Computed values

crystal, symmetry, case, theory, substitution energy [eV]
Pt12AuSb3, "P4/mmm, No. 123", "substitutional Fe impurity at the Pt site (site 1 of 5), 1 in 24", DFT (PBEsol), -0.14